Calculated properties

At the HSE06 level, substitutional Fe on the Mg site (FeMg) in magnesium oxide (charge -1, spin 3/2, about D2h symmetry, nucleus: Mg with 6 O at 2.00 to 2.11 Å, 4.22 Å from the atom with the most spin, mean of 4 alike) (remark: the isotropic part lacks core polarization) shows a principal ²⁵Mg hyperfine value (smallest in size) of -0.64 MHz, a principal ²⁵Mg hyperfine value (middle in size) of -0.64 MHz and a principal ²⁵Mg hyperfine value (largest in size) of -0.94 MHz.